DFT results

Task: estimate the r²SCAN result for LiZrPdGa (F-43m).
Answer: electron effective mass 1.10 m_e

Q: What does r²SCAN give for the La-Ni-Pd compound La$_2$NiPd (Amm2)?
A: The unscreened Drude plasma frequency ħω_p is 4.69 eV, the smallest principal Drude plasma energy ħω_p is 4.00 eV, the lowest plasmon energy is 11.09 eV, the LSPR quality factor −ε′/ε″ (λ = 633 nm) is 0.20, the solar absorptivity of the opaque material is 42 % and the T$_{lum}$ (film thickness 10 nm) is 27 %.

Task: estimate the r2SCAN+rVV10 result for Tl$_3$PmTb$_2$S$_6$ (thallium promethium terbium sulfide) (C2/m).
Answer: density of states effective mass for electrons 4.0 m_e, CB effective density of states at 300 K 2e+20 cm^-3, energy difference between the first and second conduction bands 0.01 eV, valence-band hole effective mass 0.36 m_e, hole DOS mass m$_{dh}$ 0.39 m_e and valence-band effective DOS at 300 K 6e+18 cm^-3

Task: estimate the HSE06 result for Li$_3$Ba$_2$TaN$_4$ (lithium barium tantalum nitride) (C2/c).
Answer: computed direct band gap 3.54 eV, computed band gap including spin-orbit coupling 3.41 eV and computed spin-orbit-corrected direct band-gap energy 3.54 eV